Crystal; Space group; System; Functional; Remark; Result
Nb3WMo2 intermetallic; Imma; (001) face, 6.8 Å film; GGA-PBEsol; -; N(E) within ~0.2 eV of E_F 1.112 states/eV per atom
Cr (chromium metal); Pm-3n; (001) face, 12.9 Å film; HSE; -; N(E) within ~0.2 eV of E_F 0.648 states/eV per atom
ScPt5Zn4 intermetallic; P4/mmm; (110) face, 8.2 Å film; GGA-PBEsol; doubtful; N(E) within ~0.2 eV of E_F 0.488 states/eV per atom
Sc2CoGa intermetallic; -; film with its surfaces parallel to the (110) planes, about 9 Å thick, with Ru for the outermost Ga; HSEsol; -; "N(E) within ~0.2 eV of E_F 0.514 states/eV per atom; spin polarization near the Fermi level -22.49 %"
Hf2Ni3CuAl2 intermetallic; P3m1; (11-20) face, 8.2 Å film; DFT-LDA; -; N(E) within ~0.2 eV of E_F 0.689 states/eV per atom
AlB2-type molybdenum diboride; -; -; DFT-LDA; -; "N(E) within ~0.2 eV of E_F 0.489 states/eV per atom; mean carrier speed at the Fermi energy 6.489 10⁵ m/s"
DyH2 (dysprosium dihydride); Fm-3m; -; GGA-PBEsol; -; "N(E) within ~0.2 eV of E_F 2.890 states/eV per atom; mean carrier speed at the Fermi energy 0.696 10⁵ m/s; spin polarization near the Fermi level -91.85 %; largest on-site spin moment 4.642 μ_B"
YbSn3 intermetallic; Pm-3m; (111) face, 8.0 Å film; r²SCAN+D3(BJ); -; N(E) within ~0.2 eV of E_F 0.544 states/eV per atom
CrB-type vanadium monoboride; Cmcm; (100) face, 7.5 Å film; GGA-PBEsol; -; N(E) within ~0.2 eV of E_F 0.792 states/eV per atom
Ca5Pd2 intermetallic; C2/c; (001) face, 3.8 Å film; DFT-LDA; -; N(E) within ~0.2 eV of E_F 0.546 states/eV per atom
TlSe-type InGaSe2; I4/mcm; (100) surface, 8.1 Å film; r²SCAN+D3(BJ)-ATM; -; N(E) within ~0.2 eV of E_F 0.112 states/eV per atom
Ti2Ag intermetallic; I4/mmm; (100) face, 4.4 Å film; HSE; -; N(E) within ~0.2 eV of E_F 0.657 states/eV per atom
Ti5Zn2Al intermetallic; I4/mmm; -; GGA-PBEsol; -; "N(E) within ~0.2 eV of E_F 1.029 states/eV per atom; Hill-averaged shear modulus G_H 58.91 GPa; isotropic Young's modulus in the Voigt–Reuss–Hill (VRH) scheme 151.9 GPa; elastic constant C11 175.4 GPa; elastic constant C12 82.74 GPa; elastic constant C13 101.1 GPa"
ordered Hf0.5Ti0.5Ge2; C2/m; (110) face, 5.9 Å film; HSEsol; -; N(E) within ~0.2 eV of E_F 0.359 states/eV per atom
theta-CuGa2; P4/mmm; (001) surface, 5.8 Å film; r²SCAN+D3(BJ); -; N(E) within ~0.2 eV of E_F 0.473 states/eV per atom
Sc2NO; C2/c; (001) surface, 11.1 Å film; HISS; -; N(E) within ~0.2 eV of E_F 0.281 states/eV per atom
Pt6Ba2GeAs; R-3m; (11-20) face, 10.0 Å film; HSEsol; -; N(E) within ~0.2 eV of E_F 0.254 states/eV per atom
IrSi (iridium monosilicide); P2_1/c; (010) face, 15.9 Å film; r²SCAN+SOC; -; N(E) within ~0.2 eV of E_F 0.238 states/eV per atom
ordered Ta0.5Nb2.5W; I4/mmm; (100) face, 11.4 Å film; r²SCAN; -; N(E) within ~0.2 eV of E_F 0.993 states/eV per atom
BaPd4Ge4 (barium palladium germanide); I4/m; -; SCAN+rVV10; -; N(E) within ~0.2 eV of E_F 0.287 states/eV per atom
SrMgAg2Ga2; P-3m1; (11-20) surface, 9.0 Å film; GGA-PBEsol; doubtful; N(E) within ~0.2 eV of E_F 0.504 states/eV per atom
Mg5Zr4 intermetallic; I4/mmm; (110) face, 13.9 Å film; r²SCAN+SOC; -; N(E) within ~0.2 eV of E_F 1.126 states/eV per atom
Co2BiO6 (cobalt bismuth oxide); P-31m; (11-20) face, 9.7 Å film; GGA-PBEsol; -; "N(E) within ~0.2 eV of E_F 0.657 states/eV per atom; spin polarization near the Fermi level -42.32 %; largest on-site spin moment 1.022 μ_B"
HfTi2Sb (hafnium titanium antimonide); Cmcm; (010) face, 10.0 Å film; GGA-PBEsol; -; N(E) within ~0.2 eV of E_F 1.155 states/eV per atom